First-principles data

At the DD-PBE0 on HSE06 geometries level, a B–B defect pair (B_Si–B_Si) in 4H-silicon carbide (4H polytype, charge -1, spin 1/2, on the hexagonal site of Si and the hexagonal site of Si, about C1 symmetry, nucleus: C with 4 Si at 1.88 to 1.89 Å, 2.96 Å from the atom with the most spin) shows a ¹³C isotropic hyperfine parameter a_iso of 13.1 MHz, an anisotropic ¹³C HFC A_aniso (A∥ = A_iso + 2A_aniso) of 3.96 MHz and a Voronoi spin population of the atom of 0.036 electrons.